First-principles data

RPBE on rescaled r2SCAN geometries predicts that a freestanding (110) thin film (t = 2.34 nm) of Ta (tantalum metal) in Im$\bar{3}$m, No. 229 (10-layer slab) has a density of states at the Fermi level of 1.38 states/(eV atom).